Task: estimate the rev-vdW-DF2//r²SCAN+rVV10 result for the reaction SiH2Cl2(g) → SiH2Cl* + Cl* (dissociative adsorption; SiH2Cl goes to the Ge atom and Cl to the Si atom) at two bonded surface atoms (bare Si and bare Ge) on otherwise H-covered Si(110) (1.25 nm² cell) (remark: r2SCAN+rVV10 missed its lab check on barriers).
Answer: ΔE‡ (from the adsorbed state) 0.22 eV, E$_{TS}$ relative to separated reactants -0.13 eV, backward reaction barrier 1.68 eV and overall activation energy, largest rise from any state to a later one 0.22 eV

Task: estimate the rev-vdW-DF2//r²SCAN+rVV10 result for the reaction [C2H2O2]H* + RuO4 → [C2H2O2]ORuO2(OH)* at a full inhibitor layer of acetic acid (bound by AcOH → C2H3O2* + ½ H2; 6.7 per nm²) on bare (111) face of copper (1.48 nm² cell) (remark: not checked against measurements; from a constrained structure, not a true saddle; the adsorbed precursor is ionized, so this holds only at about one per cell).
Answer: barrier height measured from the adsorbed state 0.37 eV

Task: estimate the HSE06-D3(BJ)//r²SCAN+rVV10 result for the etch step (*O)2SiF(OH) + HF(g) + HF(g) → (*O)2SiF2 + HF(g) + H2O(g) (HF replacing OH, with a second HF as the proton's relay) on a-SiO$_{2}$, surface OH number density = 4.1 per nm² (at a site where one Si atom starts bonded to F at 1.59, O at 1.59, O at 1.61, O at 1.63 Å, 1.45 nm² cell) (remark: r2SCAN+rVV10 missed its lab check on barriers; one patch of a glass that a learned potential made; one site of one small amorphous model; the reference surface relaxed to a lower form; the surface is metastable, as it has a lower form).
Answer: barrier height measured from the adsorbed state 0.72 eV, transition state energy with respect to the separated reactants -0.23 eV, transition-state energy relative to the adsorbed products 0.81 eV and overall energy barrier, desorption included (largest energy rise from any state to any later state) 0.90 eV

Q: What does ωB97M-V//r²SCAN+rVV10 give for the reaction PH3(g) → PH2* + H* (dissociative adsorption) at neighbouring atoms of two dimers in one row (bare Si and bare Si) on otherwise H-covered Si(001)-2×1 (2.36 nm² cell) (remark: r2SCAN+rVV10 missed its lab check on barriers)?
A: The ΔE‡ (from the adsorbed state) is 0.26 eV, the E$_{TS}$ relative to separated reactants is -0.92 eV and the backward reaction barrier is 2.00 eV.

Task: estimate the RPBE//r²SCAN+rVV10 result for the reaction AsH2C(CH3)3(g) → AsHC(CH3)3* + H* (dissociative adsorption; AsHC(CH3)3 goes to the Al atom and H to the As atom) at two bonded surface atoms (bare Al and bare As) on clean AlAs(110) surface (1.36 nm² cell) (remark: r2SCAN+rVV10 missed its lab check on barriers).
Answer: ΔE‡ (from the adsorbed state) 1.15 eV, E$_{TS}$ relative to separated reactants 0.86 eV and backward reaction barrier 0.82 eV

Q: What does HSE06-D3(BJ)//r²SCAN+rVV10 give for the reaction N-H* + butanal → N-(butanal·H)* on β-Si$_{3}$N$_{4}$(0001) with 6.0 × 10¹⁴ cm⁻² OH and 6.0 × 10¹⁴ cm⁻² NH (1.50 nm² cell) (remark: r2SCAN+rVV10 missed its lab check on barriers; a lower path may exist; the slab has a lower form)?
A: The barrier height measured from the adsorbed state is 2.34 eV and the E$_{TS}$ relative to the separated reactants is 1.59 eV.

Task: estimate the RPBE//r²SCAN+rVV10 result for the reaction butanal → C4H7O* + H* (by C-H scission) on bare (111) face of platinum (1.07 nm² cell) (remark: r2SCAN+rVV10 missed its lab check on barriers; its electronic state is in doubt).
Answer: barrier height measured from the adsorbed state -0.03 eV and E$_{TS}$ relative to the separated reactants 0.62 eV

Task: estimate the HSE06-D3(BJ)//r²SCAN+rVV10 result for the reaction C2H4(g) → C2H4* (addition to dangling bonds; one C atom bonds to the bare site) at a bare C atom at a step's edge on stepped (0001) surface of 4H-SiC (bilayer step height), all other surface sites capped by H (a neighbouring C bears H, 2.62 nm² cell) (remark: r2SCAN+rVV10 missed its lab check on barriers).
Answer: ΔE‡ (from the adsorbed state) 0.34 eV, E$_{TS}$ relative to separated reactants 0.03 eV, backward reaction barrier 0.71 eV and overall activation energy, largest rise from any state to a later one 0.34 eV

Task: estimate the optB88-vdW//r²SCAN+rVV10 result for the reaction HCOOH → O2CH* + H* (by O-H scission) on non-crystalline HfO$_{2}$ with 6.7 surface OH groups per square nanometer (1.19 nm² cell) (remark: r2SCAN+rVV10 missed its lab check on barriers; one patch of a glass that a learned potential made; the saddle may be that of another motion).
Answer: barrier height measured from the adsorbed state 0.38 eV and E$_{TS}$ relative to the separated reactants -0.79 eV

Task: estimate the optB88-vdW//r²SCAN+rVV10 result for the reaction Ta(NMe2)5 → Ta(NMe2)4* + NMe2* (with further changes of bonds; Ta(NMe2)5 = pentakis(dimethylamido)tantalum) on Cu2O(100) with 5.6 bridging OH per nm² (a model of copper's native oxide) (1.43 nm² cell) (remark: r2SCAN+rVV10 missed its lab check on barriers; the saddle may be that of another motion).
Answer: barrier height measured from the adsorbed state 0.59 eV and E$_{TS}$ relative to the separated reactants -0.63 eV

Q: What does rev-vdW-DF2//r²SCAN+rVV10 give for the reaction O-SiH2(NHtBu)* + H2O → O-SiH2(OH)* + tBuNH2 (co-reactant's ligand exchange; following O-H* + SiH2(NHtBu)2 → O-SiH2(NHtBu)* + tBuNH2; the grafted Si is bonded to one O of the surface) on non-crystalline InGaZnO$_{4}$ with 6.9 surface OH per nm² (1.16 nm² cell) (remark: r2SCAN+rVV10 missed its lab check on barriers; one patch of a glass that a learned potential made)?
A: The ΔE‡ (from the adsorbed state) is 0.41 eV, the E$_{TS}$ relative to separated reactants is -0.19 eV, the energy barrier of the reverse surface reaction, from adsorbed products is 0.62 eV and the overall activation energy, largest rise from any state to a later one, with desorption included is 0.48 eV.

Q: What does ωB97M-V//r²SCAN+rVV10 with a CCSD(T) cluster correction give for the reaction Si3H8(g) + H* → SiH3* + Si2H6(g) (exchange with a surface group; the two bonds swap partners) at a surface Ge atom on H-covered Ge(110) (1.36 nm² cell) (remark: not checked against measurements; a lower path may exist)?
A: The ΔE‡ (from the adsorbed state) is 2.50 eV, the E$_{TS}$ relative to separated reactants is 2.07 eV, the energy barrier of the reverse surface reaction, from adsorbed products is 2.75 eV and the overall activation energy, largest rise from any state to a later one, with desorption included is 2.50 eV.

Task: estimate the optB88-vdW//r²SCAN+rVV10 result for the reaction acetone → C3H5O* + H* (as an enolate) on amorphous Al2O3 with 7.2 OH per nm² (1.11 nm² cell) (remark: r2SCAN+rVV10 missed its lab check on barriers; a lower path may exist; includes a surface proton's move; one patch of a glass that a learned potential made; other bonds change too; the slab has a lower form).
Answer: barrier height measured from the adsorbed state 1.13 eV

Q: What does RPBE//r²SCAN+rVV10 give for the reaction N-AlMe2* + N → N-AlMe(CH2)* + NH (hydrogen abstraction by a radical; following N-H* + AlMe3 → N-AlMe2* + CH4; the grafted Al is bonded to one N and one NH2 of the surface) on AlN(10-10), with one NH2 on each top Al and one H on each top N (0.93 nm² cell) (remark: not checked against measurements)?
A: The intrinsic activation energy (adsorbed state to transition state) is 0.61 eV, the TS energy relative to isolated reactants is 0.63 eV, the reverse energy barrier from the product state before desorption is 0.11 eV and the overall activation energy (maximum energy increase from any state to any later state, including desorption) is 0.63 eV.

Task: estimate the RPBE//r²SCAN+rVV10 result for the reaction WCl5 → WCl4* + Cl* on bare TiN(100) (1.16 nm² cell) (remark: r2SCAN+rVV10 missed its lab check on barriers).
Answer: barrier height measured from the adsorbed state 0.94 eV and E$_{TS}$ relative to the separated reactants -2.28 eV

Task: estimate the rev-vdW-DF2//r²SCAN+rVV10 result for the reaction Si2Cl6 → Si2Cl3* + Cl* + Cl* + Cl* (in which further bonds part too) on bare W(110) (1.13 nm² cell) (remark: r2SCAN+rVV10 missed its lab check on barriers; a lower, reacted state exists).
Answer: barrier height measured from the adsorbed state 0.10 eV